WTi₂B₂ (space group P4/mbm) / r2SCAN / incompressibility: 240 GPa
ZnPd₂MnSc₄ (space group R3̄m) / r2SCAN / cell volume per atom: 17.4 Å^3/atom